{"formula": "ordered Cd0.25Hg0.75Te", "sg": "I-42m", "case": "[001], [110] shear strain component = +6.75%", "xc": "r2SCAN", "energy relative to the unstrained cell [meV/atom]": 10.00, "shear stress [GPa]": 1.351}
{"formula": "ordered Ga0.25Al0.75N", "sg": "P-43m", "case": "under biaxial strain of +0.75% in the (001) plane", "xc": "PBEsol", "energy relative to the unstrained cell [meV/atom]": 0.898, "mean in-plane stress, positive in tension [GPa]": 1.947}
{"formula": "Cs3KLi2P2", "sg": "Pm", "case": "[001], [010] shear strain component = +1.12%", "xc": "BEEF-vdW", "energy relative to the unstrained cell [meV/atom]": 0.089, "shear stress [GPa]": 0.071}
{"formula": "Co2RuSi2", "sg": "I4/mmm", "case": "(001) in-plane biaxial strain of +2%, no out-of-plane cell relaxation", "xc": "PET-OMat-S (machine-learned potential)", "energy relative to the unstrained cell [meV/atom]": 11.88, "mean in-plane stress, positive in tension [GPa]": 7.398}